InSb, silver substituting for indium (Ag_In); r2SCAN+rVV10; Bader charge of the Ag atom in charge state 0: -0.12 e; Bader charge of the Ag atom in charge state -1: -0.12 e; Bader charge of the Ag atom in charge state -2: -0.13 e
Si-O bond breaking by H3PO4(aq) in SiO2 modeled as a Si(OSiH3)F2-OSiH3 cluster, explicit solvation by 2 further H2O, 1 mol dm⁻³ etchant, by an associative mechanism; LC-ωPBE-D3(BJ)/SMD//B3LYP-D4 (remark: this method missed its lab check); ΔG of the reactant complex vs. separated reactants (25 °C): 27.1 kJ mol⁻¹; free energy of intermediate 1 (adduct) at 25 °C with respect to the separated reactants: 25.8 kJ mol⁻¹; ΔG of the second intermediate vs. separated reactants (adduct, 25 °C): 48.0 kJ mol⁻¹; TS3 free energy vs. free reactants (Si-O bond rupture, 25 °C): 59.7 kJ mol⁻¹; ΔG of the product complex vs. separated reactants (25 °C): 28.6 kJ mol⁻¹
a Si vacancy near the interface of HfO2/SiO2 on Si0.75Ge0.25(001) strained to Si, 7.3 Å into the Si0.75Ge0.25 from interface 1, the upper (001) face of Si0.75Ge0.25 against SiO2, at a site bonded to 2 Ge + 2 Si; HISS (remark: one site in one model; shallow levels aren't counted; a nearby site is lower; a lower state of another sort isn't counted); favored charge state under n-type-limit conditions, EF = EC of Si0.75Ge0.25: -2 e
gas-phase reaction Ru(C2H5)Cp(CO)2 + Si(OH)(OSiH3)3 → Ru(OSi(OSiH3)3)Cp(CO)2 + C2H6, second reactant: a molecular model of a lone silanol; surface modeled: silica; PW6B95-D3(BJ)//ωB97X-D3(BJ) (remark: not checked against measurements; a lower saddle may exist); 298 K enthalpy of the transition structure for elementary step 2 of 2 on the singlet PES relative to infinitely separated reactants: 113.8 kJ mol⁻¹